Simulation summary

Formula & Case & Method & Remark & Result \\
\hline
restructured a-SiO$_{2}$ terminated by free OH after adsorption of 2.8 HCl molecules per nm² & 1.45 nm² supercell & r2SCAN+rVV10 & a rebuilt layer, which a real surface needn't reach; one patch of a glass that a learned potential made & final-state mean Bader charge of surface silicon bonded to 1 added Cl 3.29 e; mean interatomic distance along intact Si–O back bonds in the modified surface, for surface Si binding 1 added Cl 1.617 Å \\
hydroxylated monoclinic HfO2(-111), with 2.3 terminal OH, 2.3 bridging OH and 2.3 H2O per nm² & surface Hf atom (bonded to 7 O; 2.0 Å below the adsorbate-free surface's top heavy atom) beside intact adsorbed Hf(NMe2)4, coverage 0.76 per nm² & HSE06 ΔSCF on r2SCAN+rVV10 geometries & its lab check passed, but had no case like this; its calibration, in a metal, may not carry over; at best metastable, as a reacted form is lower; a bond of the surface opens; less sure for a transition metal in a compound & E$_{B}$(Hf 4f7/2) (adsorbate-free surface E$_{vac}$ = 0, calibrated to one experimental line) 21.10 eV \\